Calculated properties

formula & space group & method & unscreened Drude plasma energy [eV] & lowest principal unscreened plasma frequency [eV] & lowest plasmon energy [eV] & fraction of incident sunlight absorbed by an opaque specimen [%] & visible light transmittance of a 10 nm film [%] & width of the photon-energy range with hyperbolic dispersion [eV] \\
\hline
PaPd6In & P4/mmm & r2SCAN meta-GGA & 2.11 & 1.44 & 10.40 & 44 & 15 & 0.00 \\